{"formula": "TiGeO4", "sg": "I-4, #82", "case": "lattice fixed to that of SiGeO4", "xc": "r2SCAN", "optical absorption threshold at 10 per micron [eV]": 5.255, "optical reflectivity at a wavelength of 589 nm [%]": 9.037, "optical constant n at 589 nm": 1.860, "extinction coefficient κ (λ = 589 nm)": 0.000, "optical constant n at 193 nm": 2.477, "extinction coefficient κ (λ = 193 nm)": 0.547}